{"formula": "monoclinic Li3BO3", "sg": "Cc, monoclinic", "xc": "r2SCAN", "calculated band gap [eV]": 5.6}
{"formula": "monoclinic LiAgRuF6", "sg": "C2/c, monoclinic", "xc": "r2SCAN", "remark": "the magnetic order is undecided", "maximum local moment m_max [μ_B]": 1.14, "μ0M [T]": 0.00, "energy of the lowest non-ferromagnetic order relative to the ferromagnetic state [meV per magnetic atom]": -1}
{"formula": "LiTlAlF5", "sg": "Cc", "xc": "r2SCAN", "volume per atom [Å³ per atom]": 14}
{"formula": "V3Fe3B2C", "sg": "P-62m", "xc": "PBE", "volume per atom [Å³ per atom]": 9}